{"formula": "Fe11Si", "sg": "No. 65", "case": "at 3 GPa", "xc": "r2SCAN", "average volume per atom [Å³ per atom]": 11.4}
{"formula": "ordered Sr0.5Ca0.5PdAl3", "sg": "No. 38", "xc": "r2SCAN", "average volume per atom [Å³ per atom]": 20.3}
{"formula": "FeGeAl", "sg": "No. 107", "xc": "LDA", "DOS within ~0.2 eV of EF [states/eV per atom]": 0.483, "Fermi velocity averaged over the Fermi surface [10⁵ m/s]": 2.848, "near-EF spin polarization [%]": -8.07, "max. atomic spin moment ms [μ_B]": 0.925, "magnetocrystalline anisotropy energy E_MCA (positive favors an easy axis) [meV per atom]": -0.034, "magnetocrystalline anisotropy energy per unit volume (positive values favor an easy axis) [MJ/m³]": -0.442}
{"formula": "ZrSnSe4", "sg": "No. 10", "xc": "r²SCAN+rVV10", "average volume per atom [Å³ per atom]": 26.2}
{"formula": "Sc2ZrNiCu2Al3", "sg": "No. 38", "case": "+1.5% biaxial strain in the (100) plane", "xc": "r2SCAN", "length of lattice vector a [angstrom]": 3.469, "cell length b [angstrom]": 12.16, "unit-cell edge length c [angstrom]": 6.963, "crystallographic density Dx [g cm⁻³]": 5.063, "mean NN distance [angstrom]": 2.595, "shortest Sc–neighbor distance in the first coordination shell [angstrom]": 2.735}
{"formula": "NS", "sg": "P21/c", "xc": "evGW0@r²SCAN", "calculated band gap Eg [eV]": 4.64}
{"formula": "Fe2Pd3Ni3", "sg": "No. 47", "case": "-3% biaxial strain in the (001) plane", "xc": "PBEsol+DMFT", "maximum long-time d-shell magnetic moment in the paramagnetic phase [μ_B]": 2.762, "largest instantaneous d-shell magnetic moment [μ_B]": 2.916}
{"formula": "CH4N2Se", "sg": "No. 129", "xc": "SevenNet-0+D3(BJ) (machine-learned potential)", "remark": "doubtful: it relaxed to a cell whose proportions differ from the given one's by over 8%", "average volume per atom [Å³ per atom]": 11.0}
{"formula": "SrCu2SnSb2", "sg": "P-3m1", "xc": "MS-PBEl", "average volume per atom [Å³ per atom]": 24.7}
{"formula": "InGaNSb", "sg": "P3m1", "xc": "HSE06", "remark": "doubtful: it includes the strain energy of another functional's geometry", "formation energy [eV atom⁻¹]": 0.08}
{"formula": "TiMnFe4", "sg": "No. 216", "xc": "PBEsol+DMFT", "maximum long-time d-shell magnetic moment in the paramagnetic phase [μ_B]": 3.562, "largest instantaneous d-shell magnetic moment [μ_B]": 3.721}
{"formula": "Hf2ZnAl", "sg": "No. 47", "xc": "PBEsol", "speed of sound (shear waves, polycrystal) [km/s]": 2.238, "θD^el [K]": 285.3}